compound	space group	case	method	result
ordered GaP<sub>0.5</sub>Sb<sub>0.5</sub>	Pmc2<sub>1</sub>	-	PBEsol+D3	theoretical bandgap 0.17 eV
ordered Sn<sub>1.5</sub>Si<sub>1.5</sub>Pb	P3m1	biaxial ε<sub>∥</sub> = -0.5%, (10-10) plane	r²SCAN	wavenumber of the lowest-lying optical phonon at the Brillouin zone centre (negative if imaginary) 29.77 cm-1